| Compound | System | Functional | Remark | Result |
|---|---|---|---|---|
| Ru(0001) with 1 ML of H in fcc sites | Co atom (in C3H2CoNO4; bonded to H, 3 C and N, and to Ru of the surface) of reacted Co(CO)3(NO) (turned into C3HCoNO4 (with H from the slab, on H and Ru)), areal coverage of 0.99 per square nanometer | RPBE ΔSCF on r2SCAN+rVV10 geometries | not checked against measurements; other products may be lower; less sure for a transition metal in a compound | core-level Co 2p3/2 binding-energy shift (relative to Co bonded to N and 3 C in gaseous Co(CO)3(NO), after adding the adsorbate-free surface's work function) -2.67 eV |
| clean Co(0001) surface | surface Co atom (bonded to 9 Co, and to C of the adsorbate; 0.1 Å above the adsorbate-free surface's top heavy atom) beside reacted MgCp2 (split into C5H5Mg (on Co) and C5H5 (on Co)), areal coverage of 1.19 per square nanometer | PBEsol ΔSCF on r2SCAN+rVV10 geometries | its lab check passed, but had no case like this; other products may be lower; about the mean of a spin-split line | core-level Co 2p3/2 binding-energy shift (relative to the substrate's own line) -0.13 eV |
| CoSi2(111) (bare, Si-Co-Si termination) | surface Co atom (bonded to 7 Si, and to O of the adsorbate; 0.7 Å below the adsorbate-free surface's top heavy atom) beside intact adsorbed HCHO, areal coverage of 0.91 per square nanometer | r2SCAN ΔSCF on r2SCAN+rVV10 geometries | its lab check passed, but had no case like this | core-level Co 2p3/2 binding-energy shift (relative to the substrate's own line) -0.39 eV; initial-state part of the Co 2p3/2 shift (relative to the substrate's own line) -0.21 eV; final-state (screening) part of the Co 2p3/2 shift (relative to the substrate's own line) -0.18 eV |
| clean Ir(111) surface | Co atom (in C5H5Co; bonded to 5 C, and to 3 Ir of the surface) of reacted CoCp(CO)2 (split into C5H5Co (on Ir) and 2 × CO (on Ir)), areal coverage of 0.98 per square nanometer | PBEsol ΔSCF on r2SCAN+rVV10 geometries | not checked against measurements; other products may be lower; less sure for a transition metal in a compound | core-level Co 2p3/2 binding-energy shift (relative to Co bonded to 7 C in gaseous CoCp(CO)2, after adding the adsorbate-free surface's work function) -2.33 eV |
| bare Si(100), with buckled dimers (p(2×2)) | Co atom (bonded to 3 C and N, and to Si of the surface) of intact adsorbed Co(CO)3(NO), coverage 0.85 per nm² | PBEsol ΔSCF on r2SCAN+rVV10 geometries | not checked against measurements; less sure for a transition metal in a compound | core-level Co 2p3/2 binding-energy shift (relative to Co bonded to N and 3 C in gaseous Co(CO)3(NO)) -2.63 eV |
| O-covered Mo(110) (0.50 ML, threefold sites, 2×1) | Co atom (bonded to 7 C) of intact adsorbed CoCp(CO)2, areal coverage of 0.89 per square nanometer | RPBE ΔSCF on r2SCAN+rVV10 geometries | not checked against measurements; less sure for a transition metal in a compound | core-level Co 2p3/2 binding-energy shift (relative to Co bonded to 7 C in gaseous CoCp(CO)2, after adding the adsorbate-free surface's work function) -2.20 eV |